First-principles data

1. VFe₆Ir (P4/mmm, tetragonal): SevenNet-0 (machine-learned potential) shear modulus (Hill average) 35.15 GPa, Young's modulus (Hill average) 99.39 GPa, elastic constant C11 267.2 GPa, elastic constant C12 139.3 GPa, elastic constant C13 189.1 GPa, elastic constant C33 188.4 GPa
2. NbPt (Pmma, orthorhombic): PET-OMAD-S (machine-learned potential) shear modulus (Hill average) 99.72 GPa, Young's modulus (Hill average) 260.7 GPa, Poisson's ratio (Hill average) 0.307, longitudinal speed of sound in a polycrystal 4.883 km/s, transverse speed of sound in a polycrystal 2.576 km/s, elastic Debye temperature 340.9 K
3. BaMg₅Ni₂ (Immm, orthorhombic): MACE-MPA-0 (machine-learned potential) shear modulus (Hill average) 20.71 GPa, Young's modulus (Hill average) 51.91 GPa, Poisson's ratio (Hill average) 0.253, longitudinal speed of sound in a polycrystal 4.302 km/s, transverse speed of sound in a polycrystal 2.473 km/s, elastic Debye temperature 287.3 K
4. Pb₂Cd₃SnTe₆ (P3m1, trigonal): PBEsol shear modulus (Hill average) 22.66 GPa, Young's modulus (Hill average) 59.14 GPa, elastic constant C11 77.54 GPa, elastic constant C12 34.03 GPa, elastic constant C13 39.59 GPa, elastic constant C33 73.53 GPa